First-principles data

## Sc<sub>2</sub>AsTe (10-11) (P6<sub>3</sub>/mmc, hexagonal)
PBEsol results
surface energy γ: 1.0 J/m^2